First-principles data

r²SCAN ΔSCF gives the V_{W}–Nb_{W} complex in tungstenite (WS2) (P6_3/mmc, #194) (2H polytype, at the measured lattice, charge -1, atom: S with 1 W at 2.36 Å and 1 Nb at 2.40 Å, 2.4 Å from the defect) (remark: such values missed their lab check, which had only other elements) a S 2p BE shift vs. pristine crystal of -1.85 eV, an initial-state component of the sulfur 2p XPS chemical shift, referenced to the defect-free host of -1.44 eV and a ΔE_B(S 2p) due to final-state effects (vs. the pristine host) of -0.41 eV.
HSE06 ΔSCF on HSE06+D3(BJ) geometries gives an S atom (bonded to 3 Mo at 2.35 to 2.36 Å; 3.2 Å from the defect's centre; 1.5 Å into the monolayer MoS2 from the other interface) at an S vacancy (charge 0; 1.5 Å into the monolayer MoS2 from the interface) in a stack of non-crystalline HfO2 on top of a single MoS2 monolayer (remark: atoms' shifts narrowly missed their lab check; one small model of the interface) a S 2p binding-energy shift relative to the defect-free monolayer MoS2 mean line of -0.14 eV.
r²SCAN ΔSCF predicts that the N_{i}–S_{C} complex in 4H-SiC (4H polytype, charge -1, on the C site with 4 Si at 1.88 to 1.90 Å, atom: S with 4 Si at 2.08 to 2.28 Å and 1 N at 2.36 Å, part of the defect) (remark: such values missed their lab check, which had only other elements) has a S 2p binding energy minus that of sulfur substituting for carbon in charge state +2 of -2.21 eV, an initial-state component of the S 2p XPS chemical shift, referenced to sulfur substituting for carbon in the +2 charge state of -2.20 eV and a final-state component of the S 2p CLS (vs. S_C with q = +2) of -0.01 eV.
HSE06 ΔSCF on r²SCAN geometries predicts that S on O's site next to Sn on Hf's site in monoclinic HfO2 (P21/c) (charge 0, on the O site with 3 Hf at 2.04 to 2.14 Å, atom: S with 1 Sn at 2.31 Å, 4 Hf at 2.43 to 3.12 Å and 6 O at 2.69 to 2.89 Å, part of the defect) (remark: such values missed their lab check, which had only other elements) has a S 2p binding energy minus that of sulfur substituting for oxygen in charge state 0 of 0.50 eV.
HSE06 ΔSCF on r²SCAN geometries predicts that the Zn_{Ga}–S_{As} complex in zinc-blende GaAs (F-43m, #216) (charge 0, atom: S with 3 Ga at 2.44 Å and 1 Zn at 2.50 Å, part of the defect) (remark: such values missed their lab check, which had only other elements; one k-point can split like atoms by about 0.3 eV) has a S 2p binding energy minus that of sulfur substituting for arsenic in charge state +1 of -0.39 eV.